Simulation summary

MnPt8 (space group I4/mmm)
functional: MACE-MPA-0 (machine-learned potential)
shear modulus (Hill average): 68.95 GPa
Young's modulus (Hill average): 188.9 GPa
elastic constant C11: 344.9 GPa
elastic constant C12: 172.8 GPa
elastic constant C13: 212.2 GPa
elastic constant C33: 295.0 GPa

ordered Mg<sub>0.4</sub>Cd<sub>0.2</sub>Zn<sub>0.4</sub>Se (space group I-4m2, No. 119)
functional: PET-OMAD-S (machine-learned potential)
shear modulus (Hill average): 18.20 GPa
Young's modulus (Hill average): 49.03 GPa
elastic constant C11: 83.66 GPa
elastic constant C12: 29.36 GPa
elastic constant C13: 45.93 GPa
elastic constant C33: 70.23 GPa

Ca4ZnHg3As4 (space group P1)
functional: DFT-PBEsol
shear modulus (Hill average): 23.12 GPa
Young's modulus (Hill average): 60.51 GPa
highest zone-centre vibration of the computed cell: 215.2 cm⁻¹
energy of mixing from CaZnAs and CaHgAs in the C2/m structure: -7.533 meV/atom
Poisson's ratio (Hill average): 0.309
longitudinal speed of sound in a polycrystal: 3.602 km/s

MgZnHg<sub>4</sub>Se<sub>4</sub>Te<sub>2</sub> (space group Cm, No. 8)
functional: SevenNet-l3i5 (machine-learned potential)
shear modulus (Hill average): 12.34 GPa
Young's modulus (Hill average): 33.45 GPa
highest zone-centre vibration of the computed cell: 245.0 cm⁻¹
energy of mixing from MgZn5Se4Te2 and MgHg5Se4Te2 in the P31m structure: -0.179 meV/atom
Poisson's ratio (Hill average): 0.356
longitudinal speed of sound in a polycrystal: 2.905 km/s

Co<sub>2</sub>HfSi<sub>2</sub> (space group I4/mmm, No. 139)
functional: PET-OMAD-S (machine-learned potential)
shear modulus (Hill average): 103.6 GPa
Young's modulus (Hill average): 262.7 GPa
elastic constant C11: 291.5 GPa
elastic constant C12: 138.7 GPa
elastic constant C13: 129.3 GPa
elastic constant C33: 323.5 GPa

monoclinic Hg6SeSTe4 (space group C2, #5)
functional: PET-MAD-S 1.6 (machine-learned potential)
shear modulus (Hill average): 8.80 GPa
Young's modulus (Hill average): 21.73 GPa
highest zone-centre vibration of the computed cell: 317.4 cm⁻¹
energy of mixing from Hg3SeTe2 and Hg3STe2 in the C2 structure: 0.465 meV/atom
Poisson's ratio (Hill average): 0.235
longitudinal speed of sound in a polycrystal: 1.776 km/s

MoPt5 (space group Cmmm)
functional: EAM (force field)
shear modulus (Hill average): 51.68 GPa
Young's modulus (Hill average): 144.9 GPa
Poisson's ratio (Hill average): 0.402
longitudinal speed of sound in a polycrystal: 4.020 km/s
transverse speed of sound in a polycrystal: 1.628 km/s
elastic Debye temperature: 221.5 K

Cs<sub>6</sub>OTe<sub>2</sub> (space group P-3m1, No. 164)
functional: DFT-PBEsol
shear modulus (Hill average): 7.46 GPa
Young's modulus (Hill average): 19.06 GPa
elastic constant C11: 28.20 GPa
elastic constant C12: 8.51 GPa
elastic constant C13: 8.31 GPa